First-principles data

Calculations on Ba3Ho4O9 (R32) (gap: HSE06, wavelength: 589, thickness: 500) with PBEsol with independent particles and HSE06's gap, at long wavelengths yield a long-wave refractive index by independent particles of 1.99 and a long-wave birefringence by independent particles of 0.026.
Calculations on ordered RbNa0.5Li0.5Te (P-4m2) (gap: HSE06, wavelength: 589, thickness: 500) with r²SCAN+rVV10 with independent particles and HSE06's gap, at long wavelengths yield a long-wave refractive index by independent particles of 2.06 and a long-wave birefringence by independent particles of 0.012.
With r²SCAN+rVV10 with independent particles and HSE06's gap, at long wavelengths, we obtain for HfSnSeS2 (Pnma) (gap: HSE06, wavelength: 589, thickness: 500) a long-wave refractive index by independent particles of 2.96 and a long-wave birefringence by independent particles of 0.120.
With r²SCAN with independent particles and HSE06's gap, at long wavelengths, we obtain for CsRb2Na3P2 (P3m1) (gap: HSE06, wavelength: 589, thickness: 500) a long-wave refractive index by independent particles of 2.59 and a long-wave birefringence by independent particles of 0.035.
Calculations on Ba2CrRuO6 (Fm-3m) (gap: own, wavelength: 589, thickness: 500) with r²SCAN+U with independent particles and r²SCAN+U's gap, at long wavelengths yield a long-wave refractive index by independent particles of 2.89 and a long-wave birefringence by independent particles of 0.000.
With r²SCAN+rVV10 with independent particles and G0W0's gap, at long wavelengths, we obtain for ordered RbAcSe0.5S1.5 (Pm) (gap: G0W0, wavelength: 589, thickness: 500) a long-wave refractive index by independent particles of 2.01 and a long-wave birefringence by independent particles of 0.077.
With r²SCAN+rVV10 with independent particles and HSE06's gap, at long wavelengths, we obtain for CaAlGeH (P3m1) (gap: HSE06, wavelength: 589, thickness: 500) a long-wave refractive index by independent particles of 3.43 and a long-wave birefringence by independent particles of 0.262.
With r²SCAN with independent particles and G0W0's gap, at long wavelengths, we obtain for BaSrAsI (R3m) (gap: G0W0, wavelength: 450, thickness: 500) a long-wave refractive index by independent particles of 2.25 and a long-wave birefringence by independent particles of 0.013.
With r²SCAN with independent particles and HSE06's gap, at long wavelengths, we obtain for BaLuCuSe3 (Cmcm) (gap: HSE06, wavelength: 589, thickness: 500) a long-wave refractive index by independent particles of 2.55 and a long-wave birefringence by independent particles of 0.071.
With r²SCAN+rVV10 with independent particles and HSE06's gap, at long wavelengths, we obtain for CdAs (P42/mnm) (gap: HSE06, wavelength: 589, thickness: 500) a long-wave refractive index by independent particles of 3.78 and a long-wave birefringence by independent particles of 0.260.
Calculations on GaPO4 (C2) (gap: HSE06, wavelength: 589, thickness: 500) with r²SCAN with independent particles and HSE06's gap, at long wavelengths yield a long-wave refractive index by independent particles of 1.46 and a long-wave birefringence by independent particles of 0.006. Experiment gives GaPO4 (cristobalite type) a refractive index of 1.56 (at 589 nm).
With r²SCAN with independent particles and G0W0's gap, at long wavelengths, we obtain for TiP2S6 (Fdd2) (gap: G0W0, wavelength: 589, thickness: 500) a long-wave refractive index by independent particles of 2.36 and a long-wave birefringence by independent particles of 0.274.
Calculations on La2SeS2 (Pnma) (gap: HSE06, wavelength: 589, thickness: 500) with r²SCAN+D4 with independent particles and HSE06's gap, at long wavelengths yield a long-wave refractive index by independent particles of 2.66 and a long-wave birefringence by independent particles of 0.038.
With r²SCAN+rVV10 with independent particles and G0W0's gap, at long wavelengths, we obtain for BaCdS2 (Pnma) (gap: G0W0, wavelength: 589, thickness: 500) a long-wave refractive index by independent particles of 2.29 and a long-wave birefringence by independent particles of 0.010.
Calculations on CdTe (gap: HSE06, wavelength: 589, thickness: 500) with r²SCAN+rVV10 with independent particles and HSE06's gap, at long wavelengths yield a long-wave refractive index by independent particles of 2.68 and a long-wave birefringence by independent particles of 0.000. In experiments on CdTe (F-43m), the refractive index is 2.74 (single crystal, average index).
With r²SCAN+rVV10 with independent particles and HSE06's gap, at long wavelengths, we obtain for CsTaB2O6 (Cc) (gap: HSE06, wavelength: 589, thickness: 500) a long-wave refractive index by independent particles of 1.78 and a long-wave birefringence by independent particles of 0.027.
Calculations on CsAuTe (Pmma) (gap: HSE06, wavelength: 589, thickness: 500) with r²SCAN+rVV10 with independent particles and HSE06's gap, at long wavelengths yield a long-wave refractive index by independent particles of 2.45 and a long-wave birefringence by independent particles of 0.584.
Calculations on CsOsTeO6 (P4122) (gap: HSE06, wavelength: 589, thickness: 500) with r²SCAN+rVV10 with independent particles and HSE06's gap, at long wavelengths yield a long-wave refractive index by independent particles of 2.37 and a long-wave birefringence by independent particles of 0.132.
With r²SCAN with independent particles and HSE06's gap, at long wavelengths, we obtain for ordered Cs0.5K1.5PdH2 (P4/mmm) (gap: HSE06, wavelength: 589, thickness: 500) a long-wave refractive index by independent particles of 2.22 and a long-wave birefringence by independent particles of 0.395.
With r²SCAN with independent particles and G0W0's gap, at long wavelengths, we obtain for ordered InAs0.25P0.75 (I-42m) (gap: G0W0, wavelength: 589, thickness: 500) a long-wave refractive index by independent particles of 3.12 and a long-wave birefringence by independent particles of 0.000.
With r²SCAN with independent particles and HSE06's gap, at long wavelengths, we obtain for Na3LuSnO5 (C2/m) (gap: HSE06, wavelength: 589, thickness: 500) a long-wave refractive index by independent particles of 1.79 and a long-wave birefringence by independent particles of 0.067.
With r²SCAN with independent particles and HSE06's gap, at long wavelengths, we obtain for LiAlSeBr2 (C2221) (gap: HSE06, wavelength: 589, thickness: 500) a long-wave refractive index by independent particles of 1.86 and a long-wave birefringence by independent particles of 0.005.
Calculations on Na6MgSe3S (P63mc) (gap: HSE06, wavelength: 589, thickness: 500) with r²SCAN+rVV10 with independent particles and HSE06's gap, at long wavelengths yield a long-wave refractive index by independent particles of 1.96 and a long-wave birefringence by independent particles of 0.015.
With r²SCAN with independent particles and HSE06's gap, at long wavelengths, we obtain for zircon-type LaPO4 (gap: HSE06, wavelength: 257, thickness: 500) a long-wave refractive index by independent particles of 1.72 and a long-wave birefringence by independent particles of 0.074. In experiments on LaPO4 (monazite, P21/c), the refractive index is 1.84 (at 589 nm, greatest principal value).